DFT results

Q: What does r²SCAN+rVV10//rev-vdW-DF2 give for the reaction Rh(acac)(cod)* → Rh(cyclo[CH2CH2CHCHCH2CHCHCH])(acac)* + H* on Rh(211) precovered with 7.3 CO per nm² (1.78 nm² cell, acac: acetylacetonate, cod: 1,5-cyclooctadiene) (remark: the same calculation in rev-vdW-DF2 missed its lab check on clean surfaces' barriers; the slab's lower magnetic state isn't used; it binds differently on the clean surface)?
A: The transition-state energy relative to that on the clean surface, both referenced to the gas phase is 2.48 eV.